Simulation summary

single N2 molecule on a pristine free-standing InSe monolayer, sitting at its minimum in the opening
functional: r²SCAN+rVV10
largest sheet-atom displacement: 0.27 Å
total magnetic moment: 0.00 μB